alpha-SnO (No. 129), vacancy-H pair (V_Sn–H_i), charge -1, C1 but nearly Cs symmetry, local vibrational mode: the highest of 3, mainly a stretch of O-H / r2SCAN / isotope shift of the harmonic wavenumber (D in place of the defect's H) -994.0 cm-1 / harmonic H/D wavenumber ratio (D in place of the defect's H) 1.374 / isotope shift of the harmonic wavenumber (¹⁸O in place of ¹⁶O at an O 0.97 Å from the defect's H) -11.7 cm-1
amorphous InGaZnO4 bearing 6.9 OH groups per square nanometer, surface Ga atom (bonded to 3 O, and to N of the adsorbate; 1.4 Å below the adsorbate-free surface's top heavy atom) beside the adsorbed product of the step O-H* + O-Hf(NEtMe)3* → (O)2Hf(NEtMe)2* + HNEtMe (earlier: Hf(NEtMe)4 binds at O-H and loses NEtMe as HNEtMe), coverage 0.86 per nm² / r2SCAN+rVV10 (remark: one small patch, and a learned potential made the glass; the surface is metastable, as it has a lower form; the product may have lower forms) / shortest bond length Ga-O 1.79 Å / longest bond length Ga-O 1.98 Å / bond length Ga-N (to the adsorbate) 1.92 Å